| Compound | Space group | Method | Result | experimental value |
|---|---|---|---|---|
| KNaSr3Ir8Si8 | I4mm, no. 107 | r²SCAN+rVV10 | ρ_calc 8.86 g/cc; formation energy with respect to competing phases 54 meV atom⁻¹; crystal binding energy relative to isolated atoms 5.88 eV atom⁻¹; electronic DOS g(EF) 0.33 per eV per atom | - |
| Ni5Al6O8(AsO4)4 | C2/m | r²SCAN+U | ρ_calc 4.83 g/cc; formation energy with respect to competing phases 26 meV atom⁻¹ | - |
| Sr3V2O7(O2) | Cm, no. 8 | r2SCAN | ρ_calc 4.55 g/cc; formation energy with respect to competing phases 78 meV atom⁻¹; crystal binding energy relative to isolated atoms 5.70 eV atom⁻¹ | - |
| Ta4CN3 | P-6m2, no. 187 | r2SCAN | ρ_calc 14.78 g/cc; formation energy with respect to competing phases 102 meV atom⁻¹; crystal binding energy relative to isolated atoms 7.81 eV atom⁻¹; electronic DOS g(EF) 0.44 per eV per atom | - |
| Au3WSbTe3 | R3m, no. 160 | r²SCAN+rVV10 | ρ_calc 9.17 g/cc; crystal binding energy relative to isolated atoms 3.68 eV atom⁻¹ | - |
| Ba16BeV7F48 | P-1, no. 2 | r²SCAN+U | ρ_calc 4.72 g/cc; formation energy with respect to competing phases 56 meV atom⁻¹ | - |
| Cd3Zn7Al4Se15 | P1, no. 1 | r2SCAN | ρ_calc 4.83 g/cc; formation energy with respect to competing phases 31 meV atom⁻¹ | - |
| TaPt9Pb2 | P-3m1, no. 164 | revTPSS | ρ_calc 19.89 g/cc; electronic DOS g(EF) 0.41 per eV per atom | - |
| PdCu2Al3 | P-3m1, no. 164 | r2SCAN | ρ_calc 6.52 g/cc; formation energy with respect to competing phases 24 meV atom⁻¹; crystal binding energy relative to isolated atoms 4.23 eV atom⁻¹; electronic DOS g(EF) 0.17 per eV per atom | - |
| HfN | P63/mmc | PBEsol | ρ_calc 14.00 g/cc; formation energy with respect to competing phases -67 meV atom⁻¹; electronic DOS g(EF) 0.12 per eV per atom | HfN (fcc, Fm-3m): density = 13.84 g/cm³ (theoretical density) |
| Bi2MgO6 | Pnma, no. 62 | r2SCAN | ρ_calc 7.24 g/cc; formation energy with respect to competing phases 90 meV atom⁻¹; crystal binding energy relative to isolated atoms 3.90 eV atom⁻¹ | - |
| MgIn2HfSe4 | P2/m, no. 10 | r²SCAN+rVV10 | ρ_calc 6.23 g/cc; formation energy with respect to competing phases 85 meV atom⁻¹; crystal binding energy relative to isolated atoms 4.10 eV atom⁻¹ | - |
| CsSn15Te15F | P1, no. 1 | r²SCAN+rVV10 | ρ_calc 6.14 g/cc; crystal binding energy relative to isolated atoms 3.27 eV atom⁻¹ | - |
| TlGaF4 | I4/mcm, no. 140 | r2SCAN | ρ_calc 6.59 g/cc; formation energy with respect to competing phases 9 meV atom⁻¹; crystal binding energy relative to isolated atoms 4.03 eV atom⁻¹ | - |
| Ca6HfS8 | Fm-3m, no. 225 | r2SCAN | ρ_calc 3.11 g/cc; formation energy with respect to competing phases -8 meV atom⁻¹; crystal binding energy relative to isolated atoms 5.17 eV atom⁻¹ | - |
| LiLa4Tl3 | Im-3m, no. 229 | r2SCAN | ρ_calc 7.86 g/cc; formation energy with respect to competing phases 36 meV atom⁻¹; crystal binding energy relative to isolated atoms 3.37 eV atom⁻¹; electronic DOS g(EF) 0.63 per eV per atom | - |